Calculated properties

r2SCAN-D4/SMD//B3LYP-D4 with no outer waters gives the aqueous conversion of [Cu(HO2)(H2O2)(O2)(H2O)] (square planar, triplet, ligand bound by 2 O and 1 OH, protonated at O ×2 and coordinated O) to [Cu(HO2)(H2O2)(O2)(H2O)] (square pyramidal, triplet, ligand bound by 3 O and 1 OH, protonated at O ×2 and coordinated O) (ligand, in any protonation state: peroxide) (remark: not checked against measurements; a ligand is largely a radical, so the oxidation state is only formal) a standard Gibbs energy change (ΔG°, 25 °C) of -3.7 kJ mol⁻¹.
ωB97M-V/SMD//B3LYP-D4 with 12 explicit outer waters and a learned potential's vibrations predicts that the aqueous conversion of [Ce(C3H2O4)(OH)(H2O)4]⁺ (pentagonal bipyramidal, singlet, ligand bound by 2 carboxyl O) to [Ce(C3H3O4)(OH)2(H2O)5]⁺ (square antiprismatic, singlet, ligand bound by 1 carboxyl O, protonated at carboxyl O) (balanced by liquid water; ligand, in any protonation state: malonate) (remark: not checked against measurements; unsure by about 10 kJ/mol) has a standard Gibbs energy change (ΔG°, 25 °C) of 15.0 kJ mol⁻¹.
PBE0-D3(BJ)/SMD//B3LYP-D4 with no outer waters predicts that the aqueous conversion of [Au(C2H3N3)2(H2O)2]³⁺ (square planar, singlet, ligand bound by 2 ring N, protonated at ring N ×2) to [Au(C2H3N3)(C2H4N3)(OH)(H2O)]³⁺ (square planar, singlet, ligand bound by 2 ring N, protonated at ring N ×3) (balanced by liquid water; ligand, in any protonation state: 1,2,4-triazole) (remark: not checked against measurements) has a standard Gibbs energy change (ΔG°, 25 °C) of -1.8 kJ mol⁻¹.
r2SCAN-D4/SMD//B3LYP-D4 with no outer waters gives the aqueous conversion of [PbBr(H2O)4]⁺ (roughly square pyramidal, singlet) to [PbBr(H2O)2]⁺ (trigonal pyramidal, singlet) (reaction balanced with liquid water) (remark: not checked against measurements) a standard Gibbs energy change (ΔG°, 25 °C) of -1.9 kJ mol⁻¹.
PBE0-D3(BJ)/SMD//B3LYP-D4 with no outer waters gives the aqueous conversion of [As(H2PO4)2(OH)] (trigonal pyramidal, singlet, ligand bound by 2 phosphoryl O, protonated at phosphoryl O ×4) to [As(H2PO4)2(OH)(H2O)] (seesaw, singlet, ligand bound by 2 phosphoryl O, protonated at phosphoryl O ×4) (balanced by liquid water; ligand, in any protonation state: phosphate) (remark: not checked against measurements) a standard Gibbs energy change (ΔG°, 25 °C) of 18.2 kJ mol⁻¹.
ωB97M-V/SMD//B3LYP-D4 with 12 explicit outer waters and a learned potential's vibrations gives the aqueous conversion of [Ce(H3SiO4)2(H2O)6]⁺ (square antiprismatic, doublet, ligand bound by 2 O, protonated at O ×6) to [Ce(H3SiO4)2(H2O)5]⁺ (capped trigonal prismatic, doublet, ligand bound by 2 O, protonated at O ×6) (balanced by liquid water; ligand, in any protonation state: silicate) (remark: not checked against measurements; unsure by about 10 kJ/mol) a standard Gibbs energy change (ΔG°, 25 °C) of 8.0 kJ mol⁻¹.
r2SCAN-D4/SMD//B3LYP-D4 with no outer waters gives the aqueous conversion of [Ce(C2O4)3(H2O)2]³⁻ (distorted dodecahedral, doublet, ligand bound by 6 carboxyl O) to [Ce(C2O4)3(H2O)]³⁻ (capped octahedral, doublet, ligand bound by 6 carboxyl O) (balanced by liquid water; ligand, in any protonation state: oxalate) (remark: not checked against measurements; Ce's f orbital was held fixed, which can move it by several kJ/mol) a standard Gibbs energy change (ΔG°, 25 °C) of 8.4 kJ mol⁻¹.
ωB97M-V/SMD//B3LYP-D4 with no outer waters gives the aqueous conversion of [Mn(C4H4O6)(H2O)4]⁺ (octahedral, quintet, ligand bound by 1 alcohol O and 1 carboxyl O, protonated at alcohol O and carboxyl O) to [Mn(C4H5O6)(OH)(H2O)4]⁺ (octahedral, quintet, ligand bound by 1 carboxyl O, protonated at alcohol O ×2 and carboxyl O) (balanced by liquid water; ligand, in any protonation state: L-tartrate) (remark: not checked against measurements) a standard Gibbs energy change (ΔG°, 25 °C) of 27.5 kJ mol⁻¹.
ωB97M-V/SMD//B3LYP-D4 with 12 explicit outer waters and a learned potential's vibrations gives the aqueous conversion of [Hg(C10H12N2O8)(H2O)]²⁻ (capped trigonal prismatic, singlet, ligand bound by 2 amine N and 4 carboxyl O) to [Hg(C10H12N2O8)]²⁻ (octahedral, singlet, ligand bound by 2 amine N and 4 carboxyl O) (balanced by liquid water; ligand, in any protonation state: ethylenediaminetetraacetate) (remark: not checked against measurements; unsure by about 10 kJ/mol) a standard Gibbs energy change (ΔG°, 25 °C) of 20.0 kJ mol⁻¹.
ωB97M-V/SMD//B3LYP-D4 with 12 explicit outer waters and a learned potential's vibrations predicts that the aqueous conversion of [Sn(C2H8N2)(C2H9N2)(OH)]²⁺ (seesaw, singlet, ligand bound by 3 amine N, protonated at amine N) to [Sn(C2H8N2)2]²⁺ (seesaw, singlet, ligand bound by 4 amine N) (balanced by liquid water; ligand, in any protonation state: ethylenediamine) (remark: not checked against measurements; unsure by about 10 kJ/mol) has a standard Gibbs energy change (ΔG°, 25 °C) of 3.0 kJ mol⁻¹.
ωB97M-V/SMD//B3LYP-D4 with no outer waters predicts that the aqueous conversion of [WO(C2O4)(OH)(H2O)2] (distorted octahedral, doublet, ligand bound by 2 carboxyl O) to [WO(C2O4)(OH)(H2O)] (trigonal bipyramidal, doublet, ligand bound by 2 carboxyl O) (balanced by liquid water; ligand, in any protonation state: oxalate) (remark: not checked against measurements) has a standard Gibbs energy change (ΔG°, 25 °C) of 15.8 kJ mol⁻¹.
ωB97M-V/SMD//B3LYP-D4 with no outer waters gives the aqueous conversion of [Pb(C2H3O2)2(H2O)] (roughly square pyramidal, singlet, ligand bound by 4 carboxyl O) to [Pb(C2H3O2)2] (pyramidal, with the ion at the apex, singlet, ligand bound by 4 carboxyl O) (balanced by liquid water; ligand, in any protonation state: acetate) (remark: not checked against measurements) a standard Gibbs energy change (ΔG°, 25 °C) of 1.3 kJ mol⁻¹.
PBE0-D3(BJ)/SMD//B3LYP-D4 with no outer waters gives the aqueous conversion of [Zn(C6H6NO6)(H2O)2]⁻ (distorted octahedral, singlet, ligand bound by 1 amine N and 3 carboxyl O) to [Zn(C6H6NO6)(H2O)]⁻ (trigonal bipyramidal, singlet, ligand bound by 1 amine N and 3 carboxyl O) (balanced by liquid water; ligand, in any protonation state: nitrilotriacetate) (remark: not checked against measurements) a standard Gibbs energy change (ΔG°, 25 °C) of -15.6 kJ mol⁻¹.
PBE0-D3(BJ)/SMD//B3LYP-D4 with no outer waters gives the aqueous conversion of [Zn(C6H12NO4)(H2O)2]⁺ (distorted octahedral, singlet, ligand bound by 2 alcohol OH, 1 amine N and 1 carboxyl O, protonated at coordinated alcohol O ×2) to [Zn(C6H12NO4)(H2O)3]⁺ (octahedral, singlet, ligand bound by 1 alcohol OH, 1 amine N and 1 carboxyl O, protonated at alcohol O and coordinated alcohol O) (balanced by liquid water; ligand, in any protonation state: bicinate) (remark: not checked against measurements) a standard Gibbs energy change (ΔG°, 25 °C) of 20.7 kJ mol⁻¹.
ωB97M-V/SMD//B3LYP-D4 with 12 explicit outer waters and a learned potential's vibrations predicts that the aqueous conversion of [Pb(CH2N5)2(H2O)3] (square pyramidal, singlet, ligand bound by 2 ring N) to [Pb(CH2N5)2(H2O)2] (seesaw, singlet, ligand bound by 2 ring N) (balanced by liquid water; ligand, in any protonation state: 5-aminotetrazolate) (remark: not checked against measurements; unsure by about 10 kJ/mol) has a standard Gibbs energy change (ΔG°, 25 °C) of 3.0 kJ mol⁻¹.
PBE0-D3(BJ)/SMD//B3LYP-D4 with no outer waters predicts that the aqueous conversion of [CaBr(H2O)6]⁺ (capped octahedral, singlet) to [CaBr(H2O)5]⁺ (octahedral, singlet) (reaction balanced with liquid water) (remark: not checked against measurements) has a standard Gibbs energy change (ΔG°, 25 °C) of -2.6 kJ mol⁻¹.
PBE0-D3(BJ)/SMD//B3LYP-D4 with no outer waters predicts that the aqueous conversion of [MoO(C2H3O2)(OH)2(H2O)2] (distorted octahedral, doublet, ligand bound by 1 carboxyl O) to [MoO(C2H3O2)(OH)2(H2O)] (square pyramidal, doublet, ligand bound by 1 carboxyl O) (balanced by liquid water; ligand, in any protonation state: acetate) (remark: not checked against measurements) has a standard Gibbs energy change (ΔG°, 25 °C) of -14.4 kJ mol⁻¹.
LC-ωPBE-D3(BJ)/SMD//B3LYP-D4 with no outer waters predicts that the aqueous conversion of [Zn(C5H7NO4)(H2O)3] (trigonal bipyramidal, singlet, ligand bound by 1 amine N and 1 carboxyl O) to [Zn(C5H7NO4)(H2O)] (tetrahedral, singlet, ligand bound by 1 amine N and 2 carboxyl O) (balanced by liquid water; ligand, in any protonation state: L-glutamate) (remark: not checked against measurements) has a standard Gibbs energy change (ΔG°, 25 °C) of -11.2 kJ mol⁻¹.
r2SCAN-D4/SMD//B3LYP-D4 with no outer waters gives the aqueous conversion of [Fe(C5H11NO2S)(OH)(H2O)4]²⁺ (octahedral, sextet, ligand bound by 1 carboxyl O, protonated at amine N) to [Fe(C5H10NO2S)(H2O)4]²⁺ (pentagonal bipyramidal, sextet, ligand bound by 1 amine N, 1 carboxyl O and 1 thioether S) (balanced by liquid water; ligand, in any protonation state: L-methioninate) (remark: not checked against measurements) a standard Gibbs energy change (ΔG°, 25 °C) of 21.7 kJ mol⁻¹.
ωB97M-V/SMD//B3LYP-D4 with 12 explicit outer waters and a learned potential's vibrations predicts that the aqueous conversion of [Zr(C2H3O2)2(OH)3]⁻ (pentagonal bipyramidal, singlet, ligand bound by 4 carboxyl O) to [Zr(C2H3O2)2(OH)3(H2O)]⁻ (octahedral, singlet, ligand bound by 2 carboxyl O) (balanced by liquid water; ligand, in any protonation state: acetate) (remark: not checked against measurements; unsure by about 10 kJ/mol) has a standard Gibbs energy change (ΔG°, 25 °C) of 1.0 kJ mol⁻¹.
r2SCAN-D4/SMD//B3LYP-D4 with no outer waters gives the aqueous conversion of [Ba(C6H5O7)(OH)(H2O)6]²⁻ (distorted bicapped square antiprismatic, singlet, ligand bound by 1 alcohol OH and 2 carboxyl O, protonated at coordinated alcohol O) to [Ba(C6H5O7)(OH)(H2O)5]²⁻ (dodecahedral, singlet, ligand bound by 2 carboxyl O, protonated at alcohol O) (balanced by liquid water; ligand, in any protonation state: citrate) (remark: not checked against measurements) a standard Gibbs energy change (ΔG°, 25 °C) of 12.0 kJ mol⁻¹.
r2SCAN-D4/SMD//B3LYP-D4 with no outer waters gives the aqueous conversion of [Sn(C2H3O2)(OH)4(H2O)]⁻ (octahedral, singlet, ligand bound by 1 carboxyl O) to [Sn(C2H3O2)(OH)4]⁻ (octahedral, singlet, ligand bound by 2 carboxyl O) (balanced by liquid water; ligand, in any protonation state: acetate) (remark: not checked against measurements) a standard Gibbs energy change (ΔG°, 25 °C) of -7.0 kJ mol⁻¹.
r2SCAN-D4/SMD//B3LYP-D4 with no outer waters gives the aqueous conversion of [Hg(C6H5N3)(H2O)5]²⁺ (distorted octahedral, singlet, ligand bound by 1 ring N, protonated at ring N) to [Hg(C6H5N3)(H2O)3]²⁺ (seesaw, singlet, ligand bound by 1 ring N, protonated at ring N) (balanced by liquid water; ligand, in any protonation state: benzotriazole) (remark: not checked against measurements) a standard Gibbs energy change (ΔG°, 25 °C) of 3.1 kJ mol⁻¹.
PBE0-D3(BJ)/SMD//B3LYP-D4 with no outer waters predicts that the aqueous conversion of [Bi(C2O4)2(H2O)3]⁻ (distorted pentagonal bipyramidal, singlet, ligand bound by 4 carboxyl O) to [Bi(C2O4)2(H2O)]⁻ (square pyramidal, singlet, ligand bound by 4 carboxyl O) (balanced by liquid water; ligand, in any protonation state: oxalate) (remark: not checked against measurements) has a standard Gibbs energy change (ΔG°, 25 °C) of -13.6 kJ mol⁻¹.